ordered Mg0.5Zn0.5Se (R-3m) (+2% [0001] uniaxial strain) was studied in PBE, where its mean transverse strain ε_trans equals -0.438 %.
magnesium orthogermanate (P-3m1) (+1.6% [11-20] uniaxial strain) was studied in r2SCAN, where its mean transverse strain ε_trans equals -0.388 %.